DFT results

Cu<sub>3</sub>Mo in P-1 by r2SCAN -> formation energy 0.04 eV/atom
Cl<sub>2</sub>F<sub>4</sub>K<sub>2</sub>Re in I4/mmm by r2SCAN -> formation energy -2.32 eV/atom
Ca<sub>3</sub>O<sub>5</sub>Zn<sub>2</sub> in P3m1 by r2SCAN -> formation energy -2.55 eV/atom
Al<sub>2</sub>B<sub>2</sub>N<sub>4</sub>OZn in P2<sub>1</sub> by r2SCAN -> formation energy -1.52 eV/atom
Mg3CoAl2O8 in C2/m by r2SCAN+U -> formation energy -2.73 eV/atom
SrYO2 in Pca21 by r2SCAN -> formation energy -3.10 eV/atom
ordered Hf<sub>11</sub>In<sub>6.5</sub>Ga<sub>3.5</sub> in I4mm by r2SCAN -> formation energy -0.37 eV/atom
Pd2Ir2S5 in Pbcn by r2SCAN+rVV10 -> formation energy -0.28 eV/atom
CoPd2Te2 in C2 by r2SCAN -> formation energy -0.20 eV/atom
HgI<sub>6</sub>W in P-1 by r2SCAN+rVV10 -> formation energy -0.18 eV/atom
Ba5CAs2 in P1 by r2SCAN -> formation energy -0.85 eV/atom
Ba<sub>4</sub>CuO<sub>4</sub> in Cmc2<sub>1</sub> by r2SCAN -> formation energy -2.41 eV/atom
GeIn<sub>2</sub>Se<sub>5</sub> in Cmce by r2SCAN+rVV10 -> formation energy -0.53 eV/atom
Sc3Co3SnSi2 in P-62m by r2SCAN -> formation energy -0.56 eV/atom
GeSe<sub>3</sub>Tl in Aea2 by r2SCAN -> formation energy -0.34 eV/atom
AlFeN<sub>4</sub>ScV in Pc by r2SCAN -> formation energy -1.15 eV/atom
NaBaTaReO6 in P63mc by HSE06 -> formation energy -2.42 eV/atom
GaIr<sub>2</sub>Mn in P4/mmm by r2SCAN -> formation energy -0.48 eV/atom
GeSTe in I-42d by r2SCAN+rVV10 -> formation energy -0.16 eV/atom
I<sub>2</sub>O<sub>3</sub>Si<sub>2</sub> in P321 by r2SCAN+rVV10 -> formation energy -2.04 eV/atom
CoSiTe4 in P4/mmm by r2SCAN+rVV10 -> formation energy 0.10 eV/atom
CrTe<sub>4</sub>V in P2/m by r2SCAN+rVV10 -> formation energy -0.40 eV/atom
Cu4SnTe4 in P-1 by r2SCAN+rVV10 -> formation energy -0.10 eV/atom
platinum(II) sulfide in R-3m by r2SCAN+rVV10 -> formation energy -0.28 eV/atom; vs measured: PtS (cooperite, P42/mmc): formation enthalpy = -81.6 kJ/mol